{"compound": "SiH3(NMe2) adsorbed on bare Si0.5Ge0.5(100), with buckled dimers (p(2×2))", "system": "coverage 0.82 per nm², reacted: split into SiH3 (on Ge) and C2H6N (on Si), 1 Si-N bond opened", "method": "HSE06-D3//r²SCAN+rVV10", "remark": "the same calculation in r2SCAN+rVV10 missed its lab check; one random arrangement of the alloy; other products may be lower", "reactive chemisorption energy, gas-phase reference (negative = exothermic) [eV]": -2.21}
{"compound": "hexafluorobutadiene adsorbed on Si(100)-(2×1), with one OH and one H on each dimer, and every OH on the same side of the row", "system": "coverage 0.85 per nm², reacted: split into C4F5 (on Si) and F (on Si), 1 C-F bond opened", "method": "ωB97M-V//r²SCAN+rVV10", "remark": "not checked against measurements; other products may be lower", "reactive chemisorption energy, gas-phase reference (negative = exothermic) [eV]": -3.05}
{"compound": "AlMe2Cl adsorbed on α-cristobalite SiO2(101) with 4.9 Cl per nm²", "system": "coverage 0.61 per nm², reacted: split into AlCH3Cl2 (with Cl from the surface, on Cl) and CH3 (on Si), 1 Al-C bond opened", "method": "RPBE-D3//r²SCAN+rVV10", "remark": "not checked against measurements; counts from the monomer, though the vapour can be largely dimers; other products may be lower", "reactive chemisorption energy, gas-phase reference (negative = exothermic) [eV]": -1.20}
{"compound": "HCl on the bare molybdenum (110) surface", "system": "coverage 0.89 per nm², reacted: split into Cl (on Mo) and H (on Mo), 1 Cl-H bond opened", "method": "vdW-DF2", "remark": "the same calculation in r2SCAN+rVV10 missed its lab check; other products may be lower", "reactive chemisorption energy, gas-phase reference (negative = exothermic) [eV]": -2.43}
{"compound": "Hf(NMe2)4 adsorbed on amorphous HfO2 with 6.7 OH per nm²", "system": "coverage 0.84 per nm², reacted: HfC8H25N4 (with H from the surface, on Hf and O)", "method": "RPBE-D3//r²SCAN+rVV10", "remark": "not checked against measurements; one small patch, and a learned potential made the glass; other products may be lower", "reactive chemisorption energy, gas-phase reference (negative = exothermic) [eV]": -2.56}
{"compound": "MeSH adsorbed on bare W(110)", "system": "coverage 0.88 per nm², reacted: split into CH3S (on W) and H (on W), 1 S-H bond opened", "method": "vdW-DF2", "remark": "the same calculation in r2SCAN+rVV10 missed its lab check; other products may be lower", "reactive chemisorption energy, gas-phase reference (negative = exothermic) [eV]": -2.33}
{"compound": "clean anatase TiO2(001) with adsorbed H2O", "system": "coverage 0.78 per nm², reacted: split into OH (on Ti) and H (on O), 1 O-H bond opened", "method": "HSE06-D3//r²SCAN+rVV10", "remark": "not checked against measurements; the real surface's reconstruction is left out", "reactive chemisorption energy, gas-phase reference (negative = exothermic) [eV]": -2.19}
{"compound": "SiMe2Cl2 adsorbed on bare Cu(111)", "system": "coverage 1.14 per nm², reacted: split into SiC2H6Cl (on Cu) and Cl (on Cu), 1 Si-Cl bond opened", "method": "rev-vdW-DF2", "remark": "the same calculation in r2SCAN+rVV10 missed its lab check; other products may be lower", "reactive chemisorption energy, gas-phase reference (negative = exothermic) [eV]": -0.81}